orthorhombic Ta6Te3S in Amm2, -1% uniaxial strain parallel to [010] by rVV10 → density of states within about 0.2 eV of the Fermi energy 0.630 states/eV per atom, strain energy 1.337 meV/atom, σ (uniaxial, tension positive) -1.922 GPa
L12 MnNi3 in Pm-3m, +1.6% (001) biaxial strain by optB88-vdW → density of states within about 0.2 eV of the Fermi energy 1.081 states/eV per atom, mean Fermi velocity ⟨vF⟩ 2.468 10⁵ m/s, spin polarisation in the vicinity of the Fermi level 2.08 %, largest local spin magnetic moment μ_spin 3.202 μ_B, strain energy 3.728 meV/atom, avg. in-plane stress (+ = tension) 3.314 GPa [experimental value: unstrained MnNi3 (Pm-3m): ordered moment = 3.2 μB (for Mn, ordered alloy)]
PdZn2 in Fm-3m, on the lattice of PdAl2 by r²SCAN → density of states within about 0.2 eV of the Fermi energy 0.296 states/eV per atom, mean Fermi velocity ⟨vF⟩ 11.49 10⁵ m/s
cubic CaMg intermetallic in Pm-3m, with the lattice vectors of CaZn by BEEF-vdW → density of states within about 0.2 eV of the Fermi energy 0.836 states/eV per atom, mean Fermi velocity ⟨vF⟩ 5.361 10⁵ m/s, polarization-averaged intraband plasma energy 5.578 eV, ρ × λ (directional average) 10.24 10⁻¹⁶ Ω m²
tetragonal scandium hafnium indium carbide (Sc2HfInC) in P4/mmm, +1.5% uniaxial strain parallel to [110] by GGA-PBEsol → density of states within about 0.2 eV of the Fermi energy 0.411 states/eV per atom, strain energy 2.591 meV/atom, σ (uniaxial, tension positive) 3.025 GPa
rhombohedral cadmium zirconium nitride (CdZr2N) in R-3m, with the lattice vectors of MgZr2N by HISS → density of states within about 0.2 eV of the Fermi energy 0.410 states/eV per atom, mean Fermi velocity ⟨vF⟩ 4.721 10⁵ m/s
tetragonal Ca2Rh intermetallic in I4/mmm by WC+SOC → density of states within about 0.2 eV of the Fermi energy 0.546 states/eV per atom, mean Fermi velocity ⟨vF⟩ 5.639 10⁵ m/s
MgPtCuSn in F-43m by PBEsol+SOC → density of states within about 0.2 eV of the Fermi energy 0.260 states/eV per atom, mean Fermi velocity ⟨vF⟩ 10.19 10⁵ m/s, second-order elastic constant C11 122.3 GPa, second-order elastic constant C12 122.5 GPa, second-order elastic constant C44 64.33 GPa
tetragonal Pt2Ag intermetallic in I4/mmm by HISS → density of states within about 0.2 eV of the Fermi energy 0.568 states/eV per atom, mean Fermi velocity ⟨vF⟩ 6.412 10⁵ m/s
Y3Ni2Cu in P4/mmm by TASK → density of states within about 0.2 eV of the Fermi energy 0.608 states/eV per atom
tetragonal vanadium molybdenum silicide (V5MoSi2) in P-4m2 by HSE (remark: doubtful: the average over energy may be far from the value at the Fermi level itself, and can even change the other way) → density of states within about 0.2 eV of the Fermi energy 0.904 states/eV per atom
trigonal CuAsS in P-3m1, -0.8% (10-10) biaxial strain by r²SCAN → density of states within about 0.2 eV of the Fermi energy 0.261 states/eV per atom, strain energy 0.769 meV/atom, avg. in-plane stress (+ = tension) -0.893 GPa
Ni3In2Ge in P6/mmm, on the lattice of Ni3In2Sn by r2SCAN+rVV10 → density of states within about 0.2 eV of the Fermi energy 0.464 states/eV per atom, spin polarisation in the vicinity of the Fermi level -4.83 %, largest local spin magnetic moment μ_spin 0.225 μ_B
HfZrMo2Si2 in Cm, on the lattice of HfZrTa2Si2 by optB88-vdW → density of states within about 0.2 eV of the Fermi energy 0.651 states/eV per atom
cubic perovskite BaMoO3 in Pm-3m, +0.5% uniaxial strain along [001] by OFR2 → density of states within about 0.2 eV of the Fermi energy 0.380 states/eV per atom, strain energy 0.109 meV/atom, σ (uniaxial, tension positive) 0.861 GPa
tetragonal silver arsenide (Ag2As) in P4/nmm by r2SCAN+rVV10 → density of states within about 0.2 eV of the Fermi energy 0.399 states/eV per atom
BaTiMnP2O in Pmmm, on the lattice of BaTiMnAs2O by GGA-PBEsol → density of states within about 0.2 eV of the Fermi energy 0.568 states/eV per atom, spin polarisation in the vicinity of the Fermi level -5.47 %, largest local spin magnetic moment μ_spin 2.779 μ_B
IrRuGe4 in P4/mmm by SCAN → density of states within about 0.2 eV of the Fermi energy 0.670 states/eV per atom
orthorhombic tantalum molybdenum vanadium carbide (Ta2MoVC4) in Pmm2 by LDA → density of states within about 0.2 eV of the Fermi energy 0.757 states/eV per atom
tetragonal scandium titanium tin nitride (Sc2TiSnN) in P4/mmm by GGA-PBEsol → density of states within about 0.2 eV of the Fermi energy 0.832 states/eV per atom, Voigt–Reuss–Hill shear modulus 75.00 GPa, E_Hill 188.8 GPa, second-order elastic constant C11 219.7 GPa, second-order elastic constant C12 61.23 GPa, second-order elastic constant C13 86.66 GPa
Ba2ZnAl in P4/mmm by LAK → density of states within about 0.2 eV of the Fermi energy 0.744 states/eV per atom, mean Fermi velocity ⟨vF⟩ 3.647 10⁵ m/s
tetragonal SrGe3Si in I4mm by GGA-PBEsol → density of states within about 0.2 eV of the Fermi energy 0.399 states/eV per atom, polarization-averaged intraband plasma energy 6.251 eV, intraband plasma frequency ωp (E ∥ ab) 7.365 eV, c-axis unscreened plasma energy 2.953 eV, ρ × λ (directional average) 11.56 10⁻¹⁶ Ω m², basal-plane ρλ 8.744 10⁻¹⁶ Ω m²
Mg2Sc3Cu in P4/mmm by r2SCAN+SOC → density of states within about 0.2 eV of the Fermi energy 0.783 states/eV per atom
TaGe in P-6m2 by LDA → density of states within about 0.2 eV of the Fermi energy 0.415 states/eV per atom, mean Fermi velocity ⟨vF⟩ 6.499 10⁵ m/s